Computed values

Formula & Symmetry & System & Theory & Computed max. energy gap near E$_{F}$ [eV] & Computed highest occupied to lowest unoccupied eigenvalue gap [eV] \\
\hline
AuNaSe$_{2}$ & P2$_{1}$/c & - & DD-RSH-CAM & 1.698 & 1.698 \\
La$_{2}$W$_{3}$O$_{12}$ (lanthanum(III) tungstate) & C2/c & - & TM & 3.939 & 3.939 \\
ordered ZnS$_{0.625}$Se$_{0.375}$ & R3m & - & LDA & 1.169 & 1.169 \\
Cd$_{2}$HgMg$_{3}$Te$_{6}$ & Cm & neutral vacant Te site (site 6 of 6), 36-atom simulation cell & HSE & 1.755 & 1.755 \\